Simulation summary

According to r2SCAN+rVV10, the band of the C-O stretch of O bonded to C and Ru (the lower in wavenumber of 2 such; one mode per cell) at the reacting site after the step W(CO)6 → W(CO)5* + CO* on bare (0001)-oriented Ru (A_cell = 1.0 nm²) (remark: not checked against measurements; the product may have lower forms) has an IR intensity per cell with the field normal to the surface of 2.8 km/mol.

According to PBEsol, Pca2₁ Hf₀.₅Zr₀.₅O₂ with Sr on 6.25% and W on 6.25% of the cation sites (fully relaxed, one Hf₁₄Zr₁₄Sr₂W₂O₆₄ SQS, uniform shift-across (SA) switching path through Pbcm, O passing through the cation planes) (remark: the same calculation in r2SCAN+rVV10 missed its lab check; real films switch at far lower fields) has an Ec,int from the path's maximum slope, forward direction of 16.8 MV/cm and a theoretical intrinsic coercivity from the steepest slope of the polarization-reversal path, backward of 16.1 MV/cm.